First-principles data

At the TASK level, missing O atom near the interface of a Si4O5N2 film on Si(001) (4.7 Å from interface 1 in a-Si4O5N2, coordinated by 2 Si) (remark: one site in one model; shallow levels aren't counted; the defect moves or rebonds away from this site; its rebonding leaves an atom further out short of a bond) shows a preferred charge state for a Fermi level at the Si valence-band edge of 1 e and a most stable charge state for a Fermi level at the Si conduction-band edge of 0.00 e.

According to HSE06, an added N atom at a regular Si-Si bond near the SiO2/Si(001) interface (0.2 Å deep in a-SiO2, measured from interface 2) (remark: one site in one model; shallow levels aren't counted; the defect moves or rebonds away from this site; its rebonding leaves an atom further out short of a bond) has a preferred charge state for a Fermi level at the Si valence-band edge of 1 e and a most stable charge state for a Fermi level at the Si conduction-band edge of -1 e.

According to HISS, interstitial H near the interfaces of the HfO2/SiO2/Si(110) structure (0.1 Å into the Si from interface 1, the upper (110) face of Si against SiO2, bonded to 1 O at charge +1, bonded to 1 Si at charge -1) (remark: one site in one model; shallow levels aren't counted; its depth differs with its charge) has a preferred charge state for a Fermi level at the Si valence-band edge of 1 e and a most stable charge state for a Fermi level at the Si conduction-band edge of -1 e.